First-principles data

| compound | theory | remark | energy barrier for the surface reaction from the adsorbed initial state [eV] |
|---|---|---|---|
| Mo(CO)4* → Mo(CO)3* + CO* on hex. MoSi2(10-11) (Si-term.) | r2SCAN+rVV10//rev-vdW-DF2 | the same calculation in rev-vdW-DF2 missed its lab check | 0.47 |